Computed values

Sr2TaN3 in C2/c, La substitutional on Sr (La_Sr), at (0.23, 0.12, 0.42), Wyckoff 8f, defect E_form minimized over allowed chemical potentials by r2SCAN with HSE06 band edges -> defect formation energy at mid-gap -0.60 eV
lithium orthogermanate in Cmcm, (111) slab, terminated by Li over O and 2 Li, from the bulk band edges by r²SCAN -> conduction band minimum below the vacuum level 0.1 eV
NaCl-type cadmium sulfide, (311) slab, terminated by a half-occupied layer of S over Cd by r²SCAN -> Δz of surface S (positive away from the slab center) 0.16 Å
3R-silver aluminate, (01-15) slab, terminated by a half-occupied layer of Ag over O by r²SCAN -> E_surf 1.4 J m-2